{"compound": "Rb2Mo3O9(SeO3)", "space_group": "P6_3", "method": "r²SCAN", "Pugh ratio (K/G)": 2.33, "longitudinal speed of sound [km s⁻¹]": 4.03, "transverse acoustic velocity [km s⁻¹]": 2.11, "mean acoustic wave velocity [km s⁻¹]": 2.36, "θ_D [K]": 281, "κ_L,min [W/m-K]": 0.74}
{"compound": "Y6Ge2PSe3", "space_group": "C2/m", "method": "r²SCAN", "remark": "metallic, and in good metals electrons carry most of the heat", "Pugh ratio (K/G)": 1.46, "longitudinal speed of sound [km s⁻¹]": 5.23, "transverse acoustic velocity [km s⁻¹]": 3.13, "mean acoustic wave velocity [km s⁻¹]": 3.46, "θ_D [K]": 355, "κ_L,min [W/m-K]": 0.76}